| crystal | symmetry | case | theory | defect formation energy without geometry optimisation [eV] |
|---|---|---|---|---|
| Sr6GaN5 | P63/mcm | neutral N vacancy, site 6g at 0.72 0 0.25, N-rich | DFT-r2SCAN | 1.66 |